Calculated properties

formula	space group	theory	result
orthorhombic CuHfSnS3	No. 51	r2SCAN+rVV10	reflectance (450 nm) 38 %; reflectance (550 nm) 31 %; reflectance (633 nm) 30 %; reflectance (650 nm) 31 %
HfNi9Zn2	P4/mmm	DFT-r2SCAN	quadrupole coupling size (Zn) 0.530 MHz; highest NQR line (Zn) 0.159 MHz
tetragonal HfTi2Al5	No. 139	DFT-r2SCAN	states at the Fermi level 0.53 per eV per atom
YCoRh	Imma	DFT-r2SCAN	nearest neighbours (Co–Co) 2.47 Å; nearest neighbours (Co–Rh) 2.61 Å; nearest neighbours (Y–Co) 2.94 Å
BaAg8In4	I4/mmm	DFT-r2SCAN	mean Bader basin volume (Ba) 26.2 Å³; mean Bader basin volume (Ag) 21.3 Å³; mean Bader basin volume (In) 20.6 Å³
BaAg2P4	Fddd	DFT-r2SCAN	reflectance (450 nm) 41 %; reflectance (550 nm) 36 %; reflectance (633 nm) 34 %; reflectance (650 nm) 33 %
hexagonal BaZnOTe	No. 186	r2SCAN+rVV10	distance to the next valence band 0.00 eV
tetragonal MgPtCuZn	No. 119	DFT-r2SCAN	permittivity at 633 nm (ε1) -14; permittivity at 633 nm (ε2) 9.2
hexagonal TiWIr6	No. 187	DFT-r2SCAN	reflectance (450 nm) 63 %; reflectance (550 nm) 59 %; reflectance (633 nm) 57 %; reflectance (650 nm) 57 %
tetragonal MoNi9Sn2	No. 123	DFT-r2SCAN	site moments (Mo) 0.27 μB
C10H9ClN2O4	Pc	r2SCAN+rVV10	hole mass (along c) 1.4 m_e; hole mass (along b) 3.4 m_e
TiRuGe	Ima2	DFT-r2SCAN	volume 14.8 Å³/atom